Computed values

MACE-MPA-0 (machine-learned potential) predicts that Hf5ZrN6 in P-6m2 (-2.4% biaxial strain in the (11-20) plane) has a strain energy of 24.86 meV per atom and an average in-plane stress (tensile positive) of -14.71 GPa.

HSEsol gives CdZnS2 in P3m1 (-1.5% biaxial strain in the (0001) plane) a calculated bandgap of 2.17 eV.

rev-vdW-DF2 predicts that SnZnO2 in P4mm, tetragonal has a mean atomic volume of 16.2 Å³ per atom.

DFT (PBE) gives Zn4PtMn3 in Cmmm, orthorhombic (spin-paired calculation) a calculated bandgap of 0.00 eV.

PET-OMAD-S (machine-learned potential) gives Cu2TiZr in Amm2, orthorhombic (+1.6% equibiaxial strain in (100)) a mean atomic volume of 15.6 Å³ per atom.

r2SCAN meta-GGA gives HfZr3O8 in Cmmm a reciprocal of the direction-averaged inverse hole effective mass of 1.941 m₀.

DFT (PBE) predicts that LiCuMn2O4 in P-1 has a largest local spin magnetic moment μ_spin of 3.656 μB.

GFN1-xTB (tight binding) gives Mo4SSe7 in Pm, monoclinic (ε_[100] = +1.2%, uniaxial) (remark: doubtful: it relaxed to a cell whose proportions differ from the given one's by over 8%) a calculated bandgap of 0.89 eV.